compound, system, theory, remark, base-10 logarithm of the total one-step unimolecular dissociation rate in s⁻¹ at 100 °C, base-10 logarithm of the total one-step unimolecular dissociation rate in s⁻¹ at 200 °C, base-10 logarithm of the total one-step unimolecular dissociation rate in s⁻¹ at 300 °C, base-10 logarithm of the total one-step unimolecular dissociation rate in s⁻¹ at 400 °C, temperature at which the total single-step unimolecular decomposition rate constant reaches 0.01 s⁻¹ [°C]
gaseous cyclo[CH2CH2CH2CHCH], 10 Pa diluted in 100 Pa N2, unimolecular rate theory on PBE0-D3(BJ), the same calculation in ωB97M-V missed its lab check on main-group rates; faster routes may be missing, -19.9, -13.0, -8.5, -5.3, 545